Computed values

With r²SCAN molecular dynamics, we obtain for the recoil ejection of Ge from the surface of Si0.5Ge0.5(100)-p(2×2) (clean, buckled dimers) (one trajectory following a 9.73 eV push of Ge directly away from the surface along its normal, 3 Ge-Ge and 1 Ge-Si bonds holding it, 1.50 Å beneath the uppermost atom, 1.22 nm² cell at 0 K) a magnetic moment within the Ge's atomic spheres (at 10.19 fs) of 0.00 μB, a magnetic moment within the Ge's atomic spheres (at 21.73 fs) of 0.00 μB, a magnetic moment within the Ge's atomic spheres (at 34.34 fs) of 0.00 μB, a magnetic moment within the Ge's atomic spheres (at 45.49 fs) of 0.14 μB, a magnetic moment within the Ge's atomic spheres (at 59.56 fs) of 0.07 μB and a magnetic moment within the Ge's atomic spheres (at 74.88 fs) of 0.18 μB.